DFT results

formula & method & remark & result \\
\hline
FeSe$_2$(010) on top of InF$_3$(11$\bar{2}$0) & r2SCAN+rVV10 & - & W$_{sep}$ 0.962 J/m²; minimum distance across the interface d$_{min}$ 1.88 Å; interface dipole barrier -1.51 eV \\
TaN(10$\bar{1}$1) (P$\bar{6}$2m) on top of BeS(100), lattice match 2 & r2SCAN+rVV10 & this method failed a lab check: work of separation & W$_{sep}$ 1.56 J/m² \\
hexagonal MoS$_2$(0001) on top of ZnSnAs$_2$(110) & r2SCAN+rVV10 & - & W$_{sep}$ 0.254 J/m²; minimum distance across the interface d$_{min}$ 3.23 Å; interface dipole barrier 0.127 eV \\
PdCoO$_2$(01$\bar{1}$2) on top of Ta$_2$C(01$\bar{1}$1) & r2SCAN+rVV10 & - & W$_{sep}$ 3.12 J/m²; minimum distance across the interface d$_{min}$ 1.97 Å; contact potential difference Φ(PdCoO$_2$) − Φ(Ta$_2$C) 0.434 eV \\
AgInTe$_2$(001) on top of FeF$_2$(001) & r2SCAN+rVV10 & - & W$_{sep}$ 0.396 J/m²; minimum distance across the interface d$_{min}$ 2.45 Å; interface dipole barrier 0.937 eV \\
PrNbO$_4$(22$\bar{1}$) on top of CaF$_2$(111) & r2SCAN+rVV10 & - & W$_{sep}$ 1.32 J/m²; minimum distance across the interface d$_{min}$ 2.07 Å; interface dipole barrier 1.03 eV \\
P63/mmc Os(10-10) on Fm-3m TiC(100) & r2SCAN+rVV10 & - & W$_{sep}$ 3.93 J/m²; minimum distance across the interface d$_{min}$ 2.01 Å; contact potential difference Φ(Os) − Φ(TiC) 0.571 eV \\
Pd(111) on top of BaAl$_2$O$_4$(0001) & r2SCAN+rVV10 & this method failed a lab check: work of separation & W$_{sep}$ 1.39 J/m² \\
Rh(111) on top of FePt(101) & r2SCAN+rVV10 & - & W$_{sep}$ 4.69 J/m²; minimum distance across the interface d$_{min}$ 2.64 Å; contact potential difference Φ(Rh) − Φ(FePt) 0.426 eV \\
Ag$_3$Sn(001) on top of KPrO$_2$(0001) & r2SCAN+rVV10 & this method failed a lab check: work of separation & W$_{sep}$ 0.329 J/m² \\
ZnSe(110) on top of rhombohedral BaTiO$_3$(11$\bar{2}$0) & r2SCAN+rVV10 & - & W$_{sep}$ 1.04 J/m²; minimum distance across the interface d$_{min}$ 2.01 Å; interface dipole barrier 1.86 eV \\
Zr$_3$GeO$_8$(001) on top of NiSi$_3$P$_4$(102) & r2SCAN+rVV10 & - & W$_{sep}$ 0.890 J/m²; minimum distance across the interface d$_{min}$ 1.63 Å; interface dipole barrier -1.06 eV \\